{"compound": "bare Ru(0001)", "system": "reaction RuCp2 → C10H9Ru* + H* (by C-H scission; RuCp2 = bis(cyclopentadienyl)ruthenium) at a full inhibitor layer of (dimethylamino)trimethylsilane (bound by SiMe3(NMe2) → SiC5H14N* + ½ H2; 1.9 per nm²), 1.57 nm² cell, gas at 10 Pa", "method": "transition-state theory on optB88-vdW//r²SCAN+rVV10", "remark": "not checked against measurements; an unconfirmed saddle; assumes that the H is carried off; the inhibitors move aside, over an unknown barrier; with estimated vibrations", "log10(net TOF / s⁻¹) at 150 °C, without competing reactions": 1.1, "log10(net TOF / s⁻¹) at 250 °C, without competing reactions": 0.8, "log10(net TOF / s⁻¹) at 350 °C, without competing reactions": 0.7}
{"compound": "amorphous oxide of In and Ga in the atomic ratio 1:5", "system": "Ga atom (bonded to 4 O; 3.93 Å from the defect) at an O vacancy (charge 0; the missing O was bonded to 1 In and 2 Ga; nearest metals In at 1.5 Å, Ga at 1.8 Å, Ga at 2.5 Å, Ga at 3.4 Å and Ga at 3.7 Å)", "method": "HSE06 on r²SCAN geometries", "remark": "such values missed their lab check; a learned potential made the glass; the sign means little, as η is near 1", "C_Q (e²qQ/h) of ⁷¹Ga [MHz]": -27.6}
{"compound": "gas-phase reaction Ni(dmap)2 → Ni(dmap) + dmap", "system": "dmap: 1-dimethylamino-2-propoxide", "method": "r²SCAN+rVV10//PBE0-D3(BJ)", "remark": "not checked against measurements; a ground state's spin is unsure", "enthalpy change for the reaction at 298 K [kJ mol⁻¹]": 436.0}
{"compound": "monoclinic Ga₂O₃", "system": "Hᵢ-Va(O), 4-fold Ga-coordinated O site, mean distance 2.01 Å, total magnetic moment 0 μB for q = +3 and 1 μB for q = +2, metastable configuration for q = +2", "method": "r2SCAN meta-GGA", "remark": "one charge is never the lowest (negative U); the pair isn't bound at some charges; the host also self-traps holes; such energies were too low in their lab check", "vertical luminescence energy for valence-band hole capture, initial defect charge +2 [eV]": 1.71}